* hexagonal La2O3 (P-3m1), Hf on La's site next to Hf on La's site, charge -1, spin 1/2, about C1 symmetry, nucleus: La with 7 O at 2.31 to 2.79 Å, 3.84 Å from the atom with the most spin: r²SCAN on HSE06 geometries (remark: this charge is never the stable one; the cell is far too small for this state; the isotropic part lacks core polarization) isotropic ¹³⁹La hyperfine coupling a 19.8 MHz, axial ¹³⁹La hyperfine coupling b (A∥ = a + 2b) -0.36 MHz
* monoclinic HfO2 (P21/c), La on Hf's site next to Lu on Hf's site, charge -1, spin 1/2, about C1 symmetry, nucleus: La with 7 O at 2.24 to 2.45 Å, part of the defect, 2.3 Å from the atom with the most spin: HSE06 (remark: this charge is never the stable one; the isotropic part lacks core polarization) isotropic ¹³⁹La hyperfine coupling a 173 MHz, axial ¹³⁹La hyperfine coupling b (A∥ = a + 2b) 51.9 MHz